Computed values

Calculations on SiH2Cl adsorbed on the Cu(111) surface with rev-vdW-DF2 yield a shortest interfacial Si–Cu bond, adsorbate Si to surface Cu of 2.29 angstrom, a shortest interfacial H–Cu bond, adsorbate H to surface Cu of 1.74 angstrom, a longest Si-H bond length in the adsorbate of 1.60 angstrom and a Si–Cl bond distance in the adsorbate of 2.13 angstrom.